{"formula": "Li4NbFe3O12", "sg": "P2, #3", "xc": "LDA", "remark": "not the ground state", "largest single-site spin moment (m_max) [μ_B]": 2.128}
{"formula": "TlCrO2Cl2", "sg": "Pmm2", "xc": "LDA", "largest single-site spin moment (m_max) [μ_B]": 3.039}
{"formula": "Rb2NiCl5", "sg": "I4mm", "case": "(100) surface, 10.5 Å film", "xc": "GGA-PBEsol", "largest single-site spin moment (m_max) [μ_B]": 0.665}
{"formula": "(110) MnPd4Al5 surface", "sg": "P4/mmm, #123", "case": "4.3 Å film", "xc": "GGA-PBEsol", "largest single-site spin moment (m_max) [μ_B]": 3.275}
{"formula": "RbKTlFeO4", "sg": "I-4, #82", "xc": "PBEsol+U", "remark": "not the ground state", "largest single-site spin moment (m_max) [μ_B]": 3.672, "energy relative to the composition-weighted average of K2TlFeO4 and Rb2TlFeO4 in their I-4 forms [meV/atom]": 9.381}
{"formula": "KNiRhCl6", "sg": "P312, #149", "xc": "TM", "largest single-site spin moment (m_max) [μ_B]": 1.539}
{"formula": "V3GeO8", "sg": "Immm, #71", "xc": "HSE06", "largest single-site spin moment (m_max) [μ_B]": 1.043}
{"formula": "PuCl3", "sg": "P63/m, #176", "xc": "r²SCAN", "largest single-site spin moment (m_max) [μ_B]": 5.005}
{"formula": "(100) KMnCl3 surface", "sg": "P4/mbm, #127", "case": "6.9 Å film", "xc": "HSE06", "remark": "not the ground state", "largest single-site spin moment (m_max) [μ_B]": 4.571}
{"formula": "Mn2HfSnO6", "sg": "R3, #146", "xc": "GGA-PBEsol", "largest single-site spin moment (m_max) [μ_B]": 4.110}
{"formula": "Eu2RuH6", "sg": "Fm-3m, #225", "xc": "PBEsol+SOC", "largest single-site spin moment (m_max) [μ_B]": 6.549, "magnitude of the largest atomic orbital magnetic moment [μ_B]": 0.300}
{"formula": "(010) K2VCl3F surface", "sg": "Immm, #71", "case": "4.9 Å film", "xc": "HSE06", "remark": "not the ground state", "largest single-site spin moment (m_max) [μ_B]": 2.413}